Computed values

formula; symmetry; theory; result
CdRuF6; No. 148; r²SCAN; "Ru–F nearest-neighbor distance 1.92 Å; Cd–F nearest-neighbor distance 2.23 Å"
Sc2MoMn3; No. 12; r²SCAN; "n(Sc 3d) per atom summed over filled states 1.9; barycentre of the filled part of the Sc 3d band referenced to the Fermi energy -1.46 eV; n(Mo 4d) per atom summed over filled states 5.7; barycentre of the filled part of the Mo 4d band referenced to the Fermi energy -1.95 eV; n(Mn 3d) per atom summed over filled states 5.6; barycentre of the filled part of the Mn 3d band referenced to the Fermi energy -2.78 eV"